BaAg₂SiSTe₃ [Cm]; LDA; formation energy per atom -0.59 eV per atom
YSbO₃ [R3m]; LAK; formation energy per atom -2.73 eV per atom
Au₂ZnSnSe₃S [Cm]; rev-vdW-DF2 (remark: doubtful: it includes the strain energy of another functional's geometry); formation energy per atom -0.21 eV per atom
BaCuAuF₆ [C2]; r²SCAN-L (remark: doubtful: it includes the strain energy of another functional's geometry); formation energy per atom -2.20 eV per atom
CdPd₂Cu [Fm3̄m]; r²SCAN; formation energy per atom -0.29 eV per atom
LiAg2Cu2 [Cmcm]; PET-MAD-S 1.6 (machine-learned potential); formation energy per atom -0.03 eV per atom
Ti₂ZrVGe₂ [P4̄m2]; SG4; formation energy per atom -0.57 eV per atom
Sc3HfTi2P6 [C2/m]; PBEsol; formation energy per atom -1.40 eV per atom
Bi2S2Te [C2/m]; PET-OMat-S+D3(BJ) (machine-learned potential); formation energy per atom -0.33 eV per atom
Ti₂HfRh₃ [P4/mmm]; r²SCAN; formation energy per atom -0.83 eV per atom
InGaBi₂ [P3m1]; LDA; formation energy per atom 0.08 eV per atom
ZrIn₂Ga [I4/mmm]; SCAN+rVV10; formation energy per atom -0.47 eV per atom
InGa₃PAs₃ [Amm2]; PET-MAD-S 1.6 (machine-learned potential); formation energy per atom -0.40 eV per atom
Ag₂CoSnS₄ [I4̄2m]; AM05 (remark: not the ground state; doubtful: it includes the strain energy of another functional's geometry); formation energy per atom -0.13 eV per atom
TlPS₂Se₂ [P1]; LDA; formation energy per atom -0.17 eV per atom
In₂AlGaP₂Sb₂ [Pm]; TM; formation energy per atom -0.11 eV per atom